Simulation summary

| Compound | Case | Theory | Remark | Result |
|---|---|---|---|---|
| CH₃C(CH₃)O(ads) → CH₃C(CH₂)O(ads) + H(ads) on the Cu(111) surface | - | harmonic transition-state theory on RPBE//rev-vdW-DF2 | the reactant is unbound in this method, so this means little | 200 °C forward rate constant, log10(k/s⁻¹) -0.8; 300 °C forward rate constant, log10(k/s⁻¹) 1.4; 400 °C forward rate constant, log10(k/s⁻¹) 3.0 |
| Ta(NH₃)Br₄(ads) → Ta(NH₃)Br₃(ads) + Br(ads) on ε-TaN(101̄1) (N termination) | - | harmonic transition-state theory on rev-vdW-DF2 | this method missed its lab check on barriers | 200 °C forward rate constant, log10(k/s⁻¹) 12.2; 300 °C forward rate constant, log10(k/s⁻¹) 12.2; 400 °C forward rate constant, log10(k/s⁻¹) 12.2; log10 of the reverse reaction rate per site in s⁻¹ at unit coverages and 300 °C 0.2 |
| CH₃CH* dissociation into CH₃C* + H* on ScSi(010) (Sc/Si termination, c < a < b setting) | - | harmonic transition-state theory on rev-vdW-DF2 | this method missed its lab check on barriers | 200 °C forward rate constant, log10(k/s⁻¹) 5.1; 300 °C forward rate constant, log10(k/s⁻¹) 6.4; 400 °C forward rate constant, log10(k/s⁻¹) 7.3; log10 of the reverse reaction rate per site in s⁻¹ at unit coverages and 300 °C 3.7 |
| elementary step SiH₂OCH(CH₂N(CH₃)₂)(CH₃)* → SiHOCH(CH₂N(CH₃)₂)(CH₃)* + H* on NiSi(111) with mixed Ni/Si termination | - | harmonic transition-state theory on rev-vdW-DF2 | this method missed its lab check on barriers; the barrier may be too low, as DFT didn't follow the whole path | 200 °C forward rate constant, log10(k/s⁻¹) 10.5; 300 °C forward rate constant, log10(k/s⁻¹) 11.0; 400 °C forward rate constant, log10(k/s⁻¹) 11.3 |
| surface dissociation step CHCNCH* + * → CHCNC* + H* on Al/Ir-terminated IrAl(110) | - | harmonic transition-state theory on optB88-vdW//rev-vdW-DF2 | the same calculation in rev-vdW-DF2 missed its lab check on barriers | 200 °C forward rate constant, log10(k/s⁻¹) 0.7; 300 °C forward rate constant, log10(k/s⁻¹) 2.9; 400 °C forward rate constant, log10(k/s⁻¹) 4.4; log10 of the reverse reaction rate per site in s⁻¹ at unit coverages and 300 °C 2.4 |
| reaction cyclo[C(C(C)(CH2))CHCC(C)CHCH]* → CH2C(C)C(CHC)CHCHCC* on Ru(10-11) | - | harmonic transition-state theory on rev-vdW-DF2 | this method missed its lab check on barriers | 200 °C forward rate constant, log10(k/s⁻¹) 8.7; 300 °C forward rate constant, log10(k/s⁻¹) 9.5; 400 °C forward rate constant, log10(k/s⁻¹) 10.1; log10 kb(300 °C) in s⁻¹, backward reaction 6.4 |
| the reaction C2H2* → CHC* + H* on Co/Si-terminated CoSi(100) | - | harmonic transition-state theory on RPBE//rev-vdW-DF2 | - | 200 °C forward rate constant, log10(k/s⁻¹) 4.2; 300 °C forward rate constant, log10(k/s⁻¹) 5.8; 400 °C forward rate constant, log10(k/s⁻¹) 7.0; log10 of the reverse reaction rate per site in s⁻¹ at unit coverages and 300 °C 8.0; log10 of the fraction of gas-phase collisions with the surface that lead to reaction at 300 °C -0.4 |
| the reaction ring-C5* → CCCCC* on Ir(211) | ring-C5: a ring of bare carbon atoms | harmonic transition-state theory on optB88-vdW//rev-vdW-DF2 | the same calculation in rev-vdW-DF2 missed its lab check on barriers | 200 °C forward rate constant, log10(k/s⁻¹) 6.6; 300 °C forward rate constant, log10(k/s⁻¹) 7.8; 400 °C forward rate constant, log10(k/s⁻¹) 8.7; log10 kb(300 °C) in s⁻¹, backward reaction -7.9 |
| reaction Ti(CH3CH(CH3)O)2* + H* → Ti(CH3CH(CH3)O)* + CH3CH(CH3)OH* on Al-terminated γ-TiAl(110) | - | harmonic transition-state theory on RPBE//rev-vdW-DF2 | may include the slab's own magnetism; the saddle is only one stage's, and another may be higher; DFT didn't follow the whole path | log10 k_fwd (s⁻¹ per site, unit coverages) at 200 °C -9.2; log10 k_fwd (s⁻¹ per site, unit coverages) at 300 °C -5.1; log10 k_fwd (s⁻¹ per site, unit coverages) at 400 °C -2.3 |
| the reaction CH3C(CH2)(CH3)N* → CH3C(CH2)CH3* + N* on Mo/Si-terminated tetragonal MoSi2(110) | - | harmonic transition-state theory on r2SCAN+rVV10//rev-vdW-DF2 | the same calculation in rev-vdW-DF2 missed its lab check on barriers | 200 °C forward rate constant, log10(k/s⁻¹) 8.3; 300 °C forward rate constant, log10(k/s⁻¹) 9.2; 400 °C forward rate constant, log10(k/s⁻¹) 9.9; log10 of the reverse reaction rate per site in s⁻¹ at unit coverages and 300 °C 4.4 |
| the reaction acac* + O* → CH3C(O)CHC(CH2)O* + OH* on Rh(111) | acac: acetylacetonate | harmonic transition-state theory on r2SCAN+rVV10//rev-vdW-DF2 | the same calculation in rev-vdW-DF2 missed its lab check on barriers; the slab's lower magnetic state isn't used | log10 k_fwd (s⁻¹ per site, unit coverages) at 200 °C 3.3; log10 k_fwd (s⁻¹ per site, unit coverages) at 300 °C 5.1; log10 k_fwd (s⁻¹ per site, unit coverages) at 400 °C 6.4; log10 of the reverse reaction rate per site in s⁻¹ at unit coverages and 300 °C 3.2 |
| splitting of chemisorbed SiH₃OH into adsorbed SiH₂OH and a hydrogen adatom on Si-terminated Mo₅Si₃(110) | - | harmonic transition-state theory on r2SCAN+rVV10//rev-vdW-DF2 | the same calculation in rev-vdW-DF2 missed its lab check on barriers; only an estimate, as no saddle converged | 200 °C forward rate constant, log10(k/s⁻¹) 9.3; 300 °C forward rate constant, log10(k/s⁻¹) 10.0; 400 °C forward rate constant, log10(k/s⁻¹) 10.4; log10 of the reverse reaction rate per site in s⁻¹ at unit coverages and 300 °C 4.3; log10 of the fraction of gas-phase collisions with the surface that lead to reaction at 300 °C 0.0 |